Simulation summary

r²SCAN run on Gd4 La2 O9 (C2/m, monoclinic) (remark: the magnetic order is undecided) finished: site magnetic moment (max.) = 6.85 μ_B, min(E_non-FM) − EFM = -3 meV per magnetic atom
r²SCAN+rVV10 run on Ge1 O6 Si2 (P42/mnm, tetragonal) finished: E_f = -2.58 eV per atom